Computed values

r2SCAN+rVV10 predicts that Co1 Rh1 Te6 Zr1 (P2_1/m, monoclinic) has a volume of 25.5 Å^3/atom.
r²SCAN predicts that Ag1 Ba1 Mo1 P3 (Pm, monoclinic) has a volume of 22.0 Å^3/atom.